Computed values

We ran transition-state theory on rev-vdW-DF2//r2SCAN+rVV10 (no better than guessing on published processes) on the initial uptake of HfCl4 with no inhibitor on clean W(110) compared with amorphous SiO2 with an OH density of 4.1 nm⁻² (precursor at 10 Pa) (remark: this method missed its lab check on sticking probabilities; first steps on ideal surfaces, not a film's selectivity; one patch of a glass that a learned potential made; the slab has a lower form; this approach missed its lab check on selectivity; uptake on W(110) may be too high) and found that its log10 of the uptake rate on W(110) over that on SiO2 (150 °C) is 0.1, its log10 of the uptake rate on W(110) over that on SiO2 (250 °C) is 0.4 and its log10 of the uptake rate on W(110) over that on SiO2 (350 °C) is 1.0.